With vdW-DF, we obtain for the (001) surface of rutile TiO2 (P42/mnm) (7.4 Å film) a calculated direct band gap of 1.569 eV. Experimentally, bulk TiO2 (rutile, P42/mnm) has a smallest direct gap of 3.2 eV.

Calculations on the (110) surface of Mg2Si (Fm-3m) (9.0 Å film) with GGA-PBE yield a CBM depth below vacuum of 3.31 eV.